{"formula": "Pt(CH2CHCH2)* + O* -> Pt(CH2CHCH)* + OH* on Pt (111)", "xc": "optB88-vdW//rev-vdW-DF2", "remark": "this method puts whole depositions too far uphill", "ΔE_rxn (species adsorbed separately) [eV]": 0.32}
{"formula": "reaction MoBr* → Mo* + Br* on Mo/Si-terminated tetragonal MoSi2(110)", "xc": "optB88-vdW//rev-vdW-DF2", "remark": "this method puts whole depositions too far uphill", "ΔE_rxn (species adsorbed separately) [eV]": 0.63}
{"formula": "the reaction PCH3* → CH3* + P* on Cu(111)", "xc": "RPBE//rev-vdW-DF2", "remark": "not checked against measurements", "ΔE_rxn (species adsorbed separately) [eV]": 0.90}
{"formula": "monoclinic ZrO2(-111) bearing 4.5 bridging OH per nm² (hydroxylated)", "case": "reaction O-H* + Ta(NMe2)5 → O-Ta(NMe2)4* + HNMe2 (first ligand exchange), 1.33 nm² cell", "xc": "rev-vdW-DF2//r2SCAN+rVV10", "remark": "not checked against measurements", "ΔE_rxn (separated reactants → separated products) [eV]": -1.29, "ΔE_rxn (separated reactants → separated products, best site found) [eV]": -1.80, "energy change on going from infinitely separated reactants to surface-bound products, before any desorb [eV]": -2.04, "energy change on desorption of the product molecule (adsorbed → gas) [eV]": 0.76}
{"formula": "step TaBr* → Ta* + Br* on the Al-terminated Al3Ta(110) surface with a Ta precoverage of 17.9 nm⁻²", "case": "1.4 nm² cell", "xc": "RPBE//rev-vdW-DF2", "remark": "this method puts whole depositions too far uphill", "ΔE_rxn (species adsorbed separately) [eV]": -0.27}
{"formula": "NiSi(010) surface step Ni(CH2CHCH2)(ad) → Ni(CH2CHCH)(ad) + H(ad) (Ni/Si-terminated, cell edges b < a < c)", "xc": "optB88-vdW//rev-vdW-DF2", "remark": "this method puts whole depositions too far uphill", "ΔE_rxn (species adsorbed separately) [eV]": 0.20}
{"formula": "CO2* → CO* + O* step on an Mo(321) surface pre-dosed with 9.0 CO per nm²", "case": "1.11 nm² cell", "xc": "r2SCAN+rVV10//rev-vdW-DF2", "remark": "not checked against measurements; the layer rearranges into a higher form than its reference, and a lower one may exist; the surface itself rearranges; the layer rearranges into a lower form than its reference; the layer has a lower arrangement that the search missed; the search may have missed a lower arrangement of the layer", "ΔE_rxn (species adsorbed separately) [eV]": -0.73}
{"formula": "dissociation of adsorbed Si3H8 into adsorbed SiH3SiH2 and SiH3 on Si-terminated CoSi2(111) with 9.0 preadsorbed Cl atoms per nm²", "case": "1.12 nm² cell", "xc": "rev-vdW-DF2", "remark": "not checked against measurements; the surface itself rearranges; the layer rearranges into a higher form than its reference, and a lower one may exist; an adsorbed state may be short-lived; may include a further rebuilding of the surface", "ΔE_rxn (species adsorbed separately) [eV]": 1.31}
{"formula": "reaction AlH2(N(CH3)2)* → AlH2* + N(CH3)2* on Al-terminated D023-ZrAl3(110)", "xc": "optB88-vdW//rev-vdW-DF2", "remark": "this method puts whole depositions too far uphill", "ΔE_rxn (species adsorbed separately) [eV]": 0.09}
{"formula": "cleavage of H from cyclo[CH2CH2CH2CH2CH2CH2CHCH]*, yielding cyclo[CH2CH2CH2CHCH2CH2CHCH]* and H*, on the (101) facet of Al/Cu-terminated θ-CuAl2", "xc": "optB88-vdW//rev-vdW-DF2", "remark": "not checked against measurements", "ΔE_rxn (species adsorbed separately) [eV]": 0.24}
{"formula": "otherwise H-saturated Ge(001)(2×1)", "case": "reaction SiH2Cl* + H* → SiH2* + HCl(g) (elimination from an adsorbed fragment; the group's Cl leaves with the other site's H) at the two atoms of one dimer (Ge-SiH2Cl and Ge-H), 2.56 nm² cell", "xc": "HSE06-D3(BJ)//r2SCAN+rVV10", "remark": "not checked against measurements; the path's product lies well above the lowest", "reaction energy ΔE_r to the isolated products [eV]": 2.60, "E_rxn, adsorbed final state, no desorption [eV]": 2.30, "energy needed to release the adsorbed product into the gas phase [eV]": 0.30}
{"formula": "otherwise bare GaAs(110)", "case": "reaction CH3* + H* → CH4(g) (recombinative desorption) at two bonded surface atoms (In-CH3 and As-H), 1.35 nm² cell", "xc": "ωB97M-V//r2SCAN+rVV10", "remark": "not checked against measurements", "reaction energy ΔE_r to the isolated products [eV]": -0.31, "E_rxn, adsorbed final state, no desorption [eV]": -0.54, "energy needed to release the adsorbed product into the gas phase [eV]": 0.23}
{"formula": "CH3OH* → CH3* + OH* elementary step on ruthenium (10-15) with 0.6 p-cymene molecules per square nanometre", "case": "1.69 nm² cell, cymene: p-cymene", "xc": "optB88-vdW//rev-vdW-DF2", "remark": "not checked against measurements; the search may have missed a lower arrangement of the layer", "ΔE_rxn (species adsorbed separately) [eV]": -1.30}
{"formula": "elementary step AlI* → Al* + I* on the mixed Al/Co-terminated CoAl(110) surface bearing 5.5 pre-adsorbed P per nm²", "case": "0.91 nm² cell", "xc": "RPBE//rev-vdW-DF2", "remark": "this method puts whole depositions too far uphill; the program warned about an electronic state", "ΔE_rxn (species adsorbed separately) [eV]": 1.19}
{"formula": "surface reaction HCN(a) → CH(a) + N(a) on the Si termination of tetragonal WSi2(112) in the presence of 12.1 preadsorbed N atoms per nm²", "case": "1.24 nm² cell", "xc": "r2SCAN+rVV10//rev-vdW-DF2", "remark": "not checked against measurements; the surface itself rearranges; the layer rearranges into a lower form than its reference; the layer rearranges into a higher form than its reference, and a lower one may exist; the layer has a lower arrangement that the search missed; may include a further rebuilding of the surface", "ΔE_rxn (species adsorbed separately) [eV]": -0.60}
{"formula": "bare Ta(110)", "case": "reaction SiH3(NiPr2) → SiH3* + NiPr2* (dissociative adsorption), 1.23 nm² cell", "xc": "r2SCAN+rVV10", "remark": "not checked against measurements; other bonds change too", "overall reaction energy, from the separated reactants to the product [eV]": -4.47}
{"formula": "conversion of adsorbed RuCl2(CO)3 and adsorbed AlH2 into adsorbed RuCl(CO)3 and adsorbed AlH2Cl on Al/Ru-terminated RuAl(110)", "xc": "r2SCAN+rVV10//rev-vdW-DF2", "remark": "this method puts whole depositions too far uphill; the slab's lower magnetic state isn't used", "ΔE_rxn (species adsorbed separately) [eV]": -1.75}
{"formula": "Ta3N5 in non-crystalline form", "case": "reaction Ta-N + HCl → Ta-Cl + H-N of one molecule with one Ta-N bond, at one 1.97 Å bond picked for a low transition state, with the attacked Ta bonded to 5 N, and the leaving N to 3 Ta at angles of 100° and 135° to the bond", "xc": "r2SCAN+rVV10", "remark": "this method missed its lab check on reaction energies; a learned potential made the glass; other bonds change too; the search is unsure in glasses with a metal; the molecule falls apart with no barrier; the attacked bond doesn't fully break", "energy of reaction from the separated gas molecule and glass, negative when energetically favored [eV]": -0.04}
{"formula": "HN(CH3)2* → N(CH3)2* + H* step on a η2-CuAl(001) slab with Al/Cu termination, Miller indices referred to axes b < c < a", "xc": "rev-vdW-DF2", "remark": "not checked against measurements", "ΔE_rxn (species adsorbed separately) [eV]": 0.03}
{"formula": "the reaction Ti(N(CH3)2)2(NH2)(Cp)* → Ti(HN(CH3)2)(N(CH3)2)Cp(NH)* on N/Ti-terminated TiN(100)", "xc": "r2SCAN+rVV10//rev-vdW-DF2", "remark": "this method puts whole depositions too far uphill", "ΔE_rxn (species adsorbed separately) [eV]": 0.70}
{"formula": "reaction TaH2(NH3)Cp2* → TaH(NH3)Cp2* + H* on N-terminated ε-TaN(10-11)", "xc": "RPBE//rev-vdW-DF2", "remark": "this method puts whole depositions too far uphill; an adsorbate's ring lies on the surface, and has nearly left its metal", "ΔE_rxn (species adsorbed separately) [eV]": -0.30}
{"formula": "H-terminated InN(0001)", "case": "reaction SiH2Cl2(g) + H* → SiH2Cl* + HCl(g) (exchange with a surface group; the molecule's Cl atom bonds to the surface group's H atom, and the rest of the molecule stays on the surface) at a surface In atom, H on three top atoms in four, 1.30 nm² cell", "xc": "ωB97M-V//r2SCAN+rVV10", "remark": "not checked against measurements; other bonds change too", "ΔE_rxn from the separated reactants to the separated products [eV]": 0.51, "reaction energy excluding product desorption (separated reactants to adsorbed products) [eV]": -0.29, "energy needed to release the adsorbed product into the gas phase [eV]": 0.80}
{"formula": "the reaction CCHCHCHC* → CHCHC* + CHC* on Rh(211) precovered with 5.6 O per nm²", "case": "1.07 nm² cell", "xc": "optB88-vdW//rev-vdW-DF2", "remark": "not checked against measurements; the layer rearranges into a higher form than its reference, and a lower one may exist; the search may have missed a lower arrangement of the layer", "ΔE_rxn (species adsorbed separately) [eV]": 0.76}
{"formula": "AlN(0001) with F:Al(top) = 3:4", "case": "etch step *AlF2 + *N + HF(g) + H2O(g) → *AlF2-F + *N-H + H2O(g) (HF splitting its H-F bond over AlF2 and N, with H2O as the proton's relay), 1.00 nm² cell", "xc": "r2SCAN+rVV10", "remark": "not checked against measurements; other bonds change too; the polar slab has an unscreened field; the product isn't quite the equation's", "ΔE (separated reactants → separated products) [eV]": -0.47, "final-state energy relative to the separated reactants (products still adsorbed) [eV]": -2.96, "energy required to desorb the volatile reaction product [eV]": 2.49}